Computed values

germanium (Ge), carbon in an interstitial position (C(i)), charge +1, 1 unpaired electron / DFT (PBEsol) (remark: rough, as its electronic state depends on the k-points; the host's gap nearly or wholly closes in this functional; the force constants are rough; sensitive to a small gap between the defect's levels) / bond-stretching force constant k between C and its nearest Ge neighbor 16.5 eV/Å² / k_stretch(C–Ge) for the 2nd–3rd closest Ge atoms to C 11.2 eV/Å²